* trigonal Hf3ZrN2 [P-3m1]: DFT-PBEsol density of states within about 0.4 eV of the Fermi level 0.676 states/eV per atom
* hexagonal WSTe [P63mc], two-dimensional (2D) nanosheet, 1-layer-thick film: PET-OMat-S+D3(BJ) (machine-learned potential) cleavage energy 0.62 J/m2
* TiNb15 [Pm-3m], neutral Nb vacancy (site 2 of 4), 32-atom cell, Nb-rich: DFT-HSE06 (remark: doubtful: it includes the strain energy of another functional's geometry) formation energy 2.71 eV
* MgSn2HgSe4 [P2/m], neutral Mg-on-Sn antisite (site 1 of 2), 32-atom cell, from the pure elements: DFT-PBEsol formation energy -1.55 eV
* tetragonal NbPd2Al3(101) slab [P4/mmm], slab thickness = 8.5 Å: DFT-r2SCAN work function 4.38 eV
* trigonal Ga2Al4N3P3 [P3m1], Sn substitutional on P (next to 4 Ga), on 1 of 12 sublattice sites: DFT-r2SCAN (remark: doubtful) substitution energy 2.84 eV
* cubic ZrNi4Ag [F-43m], Au substitutional on Ag, on 1 of 4 sublattice sites: r2SCAN+rVV10+SOC density of states within about 0.4 eV of the Fermi level 0.685 states/eV per atom
* InSb, Bi substitutional on Sb, on 1 of 16 sublattice sites: DFT-r2SCAN substitution energy 0.34 eV
* tetragonal Ti2Ni9Zn [P4/mmm], neutral Ni vacancy defect (site 2 of 4), periodic cell with 48 atoms: DFT-r2SCAN density of states within about 0.4 eV of the Fermi level 0.586 states/eV per atom, spin polarisation near the Fermi level -39.49 %, net spin moment of the cell 4.819 μB, largest spin moment on one atom 0.491 μB
* L10 NbIr, W substitutional on Nb, W doping level: 12.5%: DFT-HSE06 density of states within about 0.4 eV of the Fermi level 0.488 states/eV per atom
* Sc3Sb2Te, (010)-oriented slab, roughly 12 Å in thickness, corresponding to a {110} face of the cubic parent: DFT-HSE06 (remark: doubtful) work function 3.96 eV
* orthorhombic Y2Au4ZnGa3 [C222], Ni substitutional on Au (site 2 of 3), on 1 of 12 sublattice sites: optPBE-vdW density of states within about 0.4 eV of the Fermi level 0.508 states/eV per atom